Ca-Zn compound Ca3Zn [P-6m2, #187] by BEEF-vdW (remark: without LO-TO splitting) => highest optical phonon frequency at Γ 157 1/cm
Ti3O [R-3c] by DFT-PBEsol (remark: without LO-TO splitting) => highest optical phonon frequency at Γ 556 1/cm
gamma-FeSi2, -1% (111) biaxial strain by DFT-PBEsol (remark: without LO-TO splitting) => highest optical phonon frequency at Γ 333 1/cm
Cu2HgPbS4 [I-42m], +2% biaxial strain in the (001) plane, other dimensions held by PET-OMat-S (machine-learned potential) (remark: without LO-TO splitting) => highest optical phonon frequency at Γ 261 1/cm
rhombohedral graphite (C) [R-3m, #166] by rVV10 (remark: without LO-TO splitting) => highest optical phonon frequency at Γ 1544 1/cm; vs experimental value: C (diamond, Fd-3m): highest zone-centre phonon = 1332.3 cm⁻¹ (Raman)
Ta-W-Au compound TaWAu8 [Cmmm, #65] by PET-MAD-S 1.6 (machine-learned potential) (remark: without LO-TO splitting) => highest optical phonon frequency at Γ 161 1/cm
Sc-Cu-Ga compound Sc2CuGa3 [P3m1, #156] by DFT (r2SCAN) (remark: without LO-TO splitting) => highest optical phonon frequency at Γ 267 1/cm
Hf3TaSe6Te2 [P2/m, #10] by r²SCAN+D3(BJ) (remark: without LO-TO splitting) => highest optical phonon frequency at Γ 233 1/cm
WC [Fm-3m] by hybrid DFT (HSE06) (remark: without LO-TO splitting) => highest optical phonon frequency at Γ 407 1/cm
TiS2 (titanium sulfide) [P4_2/mnm, #136] by PET-MAD-S 1.6 (machine-learned potential) (remark: without LO-TO splitting) => highest optical phonon frequency at Γ 400 1/cm
BeZn2Te3 (beryllium zinc telluride) [P3m1, #156], under 1 GPa by PBEsol+U+D3(BJ)-ATM (remark: without LO-TO splitting) => highest optical phonon frequency at Γ 491 1/cm
W-Rh compound WRh [Pmma, #51] by DFT-PBEsol (remark: without LO-TO splitting) => highest optical phonon frequency at Γ 224 1/cm
Sn4SSe3 [R-3m] by DFT-PBEsol (remark: without LO-TO splitting) => highest optical phonon frequency at Γ 200 1/cm
6H-CdI2 [P3m1, #156] by DFT (LDA) (remark: without LO-TO splitting) => highest optical phonon frequency at Γ 155 1/cm
BaAu2O4 (barium gold oxide) [I4_1/a, #88], [001] axis strained uniaxially by -1.2% by DFT-PBEsol (remark: without LO-TO splitting) => highest optical phonon frequency at Γ 627 1/cm
Ca2N2Cl [C2/c, #15] by DFT (r2SCAN) (remark: without LO-TO splitting) => highest optical phonon frequency at Γ 1284 1/cm